First-principles data

formula & symmetry & system & functional & result \\
\hline
TaNbVO$_{6}$ & #8 & ↑↑↓ spin order & DFT (PBEsol) & avg. NN distance r$_{NN}$ 1.891 Å \\
Mg$_{3}$HgN$_{2}$O & #123 & - & DFT (r2SCAN) & Hill shear modulus 67.31 GPa; E$_{VRH}$ 171.5 GPa; second-order elastic constant C$_{11}$ 244.7 GPa; second-order elastic constant C$_{12}$ 37.69 GPa; second-order elastic constant C$_{13}$ 64.89 GPa; second-order elastic constant C$_{33}$ 332.6 GPa \\